Calculated properties

| Crystal | Space group | Case | Method | Conduction band minimum below the vacuum level [eV] |
|---|---|---|---|---|
| RbHgBiBr₆(112̄0) slab | P312, trigonal | slab thickness = 3.7 Å | r²SCAN | 3.48 |
| titanium orthosilicate(100) slab | P4̄2₁m, tetragonal | slab thickness = 10.9 Å | PBEsol | 5.81 |
| Al₂BAs₃(010) slab | Imm2, orthorhombic | slab thickness = 22.8 Å | r²SCAN | 3.94 |
| lithium ozonide(100) slab | Imm2, orthorhombic | slab thickness = 5.4 Å | PBEsol | 4.70 |
| MgPb₃S₂Se₂(101̄0) slab | R3̄m, rhombohedral | slab thickness = 3.6 Å | r²SCAN+rVV10 | 4.09 |
| PbTe2 | Pnnm | (001) surface, 9.5 Å film | rev-vdW-DF2 | 4.03 |
| InAlN2 | Pna21 | (100) surface, 8.6 Å film | PBEsol | 4.34 |
| Ga₃NAsSb(100) slab | Imm2, orthorhombic | slab thickness = 5.6 Å | r²SCAN+SOC | 4.66 |
| Mn2GeBr6 | C2/m | sheet, 1 layer | rMS-RPBEl | 3.54 |
| K₅H₃F₂(100) slab | C2/m, monoclinic | slab thickness = 11.1 Å | r²SCAN | 0.57 |
| NH₄At(110) slab | P4̄3m, cubic | slab thickness = 15.4 Å | LDA | 0.32 |
| Rb₂LiCrI₆(101̄0) slab | P3̄m1, trigonal | slab thickness = 6.8 Å | LDA | 4.11 |
| ordered GeS₀.₅Te₀.₅(110) slab | P2₁/m, monoclinic | slab thickness = 9.9 Å | r²SCAN | 4.26 |
| Cs2CeCl6 | P-3m1 | (0001) surface, 12.0 Å film | PBEsol | 5.14 |
| sodium tin bromide | - | point defect Cl_Br (next to 3 Na and 3 Sn) in a sheet, substitution level 1/12 | HSE06 | 3.74 |
| BaIr2 | P4332 | (001) surface, 5.0 Å film | TASK | 2.59 |